Calculated properties

Task: estimate the r2SCAN+rVV10 result for a neutral Se vacancy in La3SbSe3 in Cc.
Answer: change in net magnetic moment per vacancy 0.00 μB

Task: estimate the PBE result for Zr2Rh (110) in I4/mcm, No. 140.
Answer: work function φ 3.4 eV

Q: What does r2SCAN give for Li2MgSi in F-43m (no spin)?
A: The density ρ is 1.72 g/cm3 and the cohesive energy is 2.65 eV/atom.

Q: What does r2SCAN+D4 give for ThCO in C2/m?
A: The density ρ is 9.42 g/cm3, the energy relative to competing phases is 107 meV per atom and the total DOS at the Fermi energy is 0.26 per eV per atom.

Task: estimate the r2SCAN+D4 result for ordered BSe0.5S0.5 in R-3m, No. 166.
Answer: formation energy -0.3 eV/atom

Task: estimate the r2SCAN result for V2MoB6 in P6/mmm, No. 191.
Answer: formation energy -0.6 eV/atom

Q: What does G0W0@r2SCAN give for Li2NiO3 in C2/m?
A: The lowest direct r2SCAN+G0W0 bandgap is 2.63 eV and the Eg,dir − Eg (G0W0 on r2SCAN) is 0.17 eV.

Q: What does RPBE give for Rh6AgGe3Sb (10-11) in P-6m2, No. 187?
A: The Ea(N2(g) dissociative adsorption, RPBE) is 2.49 eV, the RPBE energy barrier for N2 dissociation from the molecularly adsorbed state is 2.90 eV, the transition-state energy ETS for dissociative adsorption of N2 with the RPBE functional is 2.49 eV and the non-dissociative N2 adsorption energy with the RPBE functional is -0.41 eV.